First-principles data

compound; space group; system; functional; remark; result
MoZrCN; R3m, No. 160; -; revPBE; -; "density of states within about 0.2 eV of the Fermi level 0.386 states/eV per atom; mean Fermi velocity 4.848 10⁵ m/s"
Cu4Ir2FeDy2; R-3m, No. 166; -; GGA-PBE; -; "lattice constant a 5.220 Å; lattice constant c 37.40 Å"
Cd2Al; I4/mmm, No. 139; -; MACE-MPA-0 (machine-learned potential); without LO-TO splitting; highest zone-center phonon 203 cm-1
lithium formate monohydrate (LiCH3O3); -; biaxially strained by -1.5% in the (001) plane; MACE-MPA-0+D3(BJ) (machine-learned potential); -; volume 10 Å³/atom
ordered Ga0.5Al0.5P; R3m, No. 160; -; PET-OMat-S (machine-learned potential); -; volume 21 Å³/atom
NbMo2CrN4; P2/m; +1.5% uniaxial strain along [100]; GGA-PBEsol; -; "density of states within about 0.2 eV of the Fermi level 0.522 states/eV per atom; spin polarisation near the Fermi level -6.35 %; energy relative to the unstrained cell 2.903 meV/atom; uniaxial stress, positive in tension 6.598 GPa"
CaMgF4; P4/mmm; +1% biaxial strain in the (100) plane; PET-OMat-S (machine-learned potential); -; volume 12 Å³/atom
ordered CsBr0.5I0.5; P4/mmm, No. 123; (001)-plane biaxial strain: -1.5%, cell clamped out of plane; GGA-PBE; -; "mean distance to the nearest neighbour 3.848 Å; shortest distance from Br to its first shell of neighbours 3.815 Å; longest distance from Br to its first shell of neighbours 3.815 Å"
W4SeS7; R3m; -0.5% biaxial strain in the (0001) plane; GFN1-xTB (tight binding); -; "energy relative to the unstrained cell 0.643 meV/atom; mean in-plane stress, positive in tension -1.208 GPa"
ordered W0.5Mo0.5SSe; P-6m2, No. 187; biaxially strained by +3% in the (0001) plane; rev-vdW-DF2; -; "energy relative to the unstrained cell 25.39 meV/atom; mean in-plane stress, positive in tension 6.638 GPa"
Cr3NiSb4; P-3m1; -; r²SCAN; -; "density of states within about 0.2 eV of the Fermi level 0.335 states/eV per atom; spin polarisation near the Fermi level 65.74 %; largest spin moment on one atom 3.534 μB"
HfPbSc2O6; R-3, No. 148; pressure: 3 GPa; GGA-PBEsol; -; volume 14 Å³/atom